Calculated properties

Zr2Tl in I4/mmm by rSCAN → volume 23.0 Å³ per atom
ordered BeCd<sub>0.5</sub>Hg<sub>0.5</sub>Se<sub>2</sub> in I-4 by r²SCAN0 → volume 22.0 Å³ per atom